Simulation summary

Compound; Symmetry; Case; Functional; Remark; Result
Ga2InPtLa (100); No. 129; d_slab = 6.6 Å; HISS+SOC; -; work function 4.08 eV
CoZnTe2O6; No. 14; -; PBEsol+SOC; -; net moment 0.30 μB per atom
Cr3N2; R-3c; (0001) surface, 4.7 Å film; HSE06 hybrid DFT; -; work function 5.65 eV
PdV (110); No. 62; d_slab = 9.8 Å; r2SCAN meta-GGA; doubtful; net moment 0.62 μB per atom
NiIrY2 (100); No. 11; d_slab = 10.4 Å; GGA-PBEsol; -; surface energy 1.05 J/m²
Ga2Mg3GeO8; No. 8; neutral vacant Ga site (site 1 of 2), 28 atoms per supercell; r2SCAN meta-GGA; -; "mean outward shift of the defect site's first shell of neighbours 0.079 Å; largest shift of a host atom 0.313 Å"
GaBaSbF; No. 129; -; optB88-vdW; -; density of states within about 0.2 eV of the Fermi level 0.183 states/eV per atom
Mn3CuMgO8; No. 12; -; OFR2; -; "density of states within about 0.4 eV of the Fermi level 0.386 states/eV per atom; spin polarisation near the Fermi level -7.48 %; largest spin moment on one atom 2.578 μB"
In2Sn7; P-31m; (10-11) surface, 8.5 Å film; r2SCAN meta-GGA; -; density of states within about 0.2 eV of the Fermi level 0.429 states/eV per atom
Ag6SrBa2; No. 162; neutral vacant Ag site, pure-element reservoirs, 27-atom supercell; r2SCAN meta-GGA; -; defect formation energy 0.65 eV
TaFe4Zn; F-43m; Mo substituting for Ta, 1 in 4; r2SCAN meta-GGA; doubtful; "density of states within about 0.4 eV of the Fermi level 0.605 states/eV per atom; spin polarisation near the Fermi level 1.53 %; net spin moment of the cell 29.08 μB; largest spin moment on one atom 2.257 μB"
TiNb3Hf3C7; No. 8; neutral C self-interstitial, pure-element reservoirs, 42-atom supercell; r2SCAN meta-GGA; -; defect formation energy 3.33 eV